hexagonal AlLuO3 in P63/mmc was studied in r2SCAN, where its ratio of bulk to shear moduli (K/G) equals 2.02, its speed of sound (longitudinal) equals 6.72 km/s, its transverse sound velocity equals 3.67 km/s, its mean sound speed equals 4.09 km/s, its Debye temperature T_D equals 543 K and its minimum lattice thermal conductivity κ_min equals 1.6 W m-1 K-1. Within r2SCAN, orthorhombic Ga2Pd7Pt2 in Imm2 is found to have a mean atomic volume of 15 Å3/atom.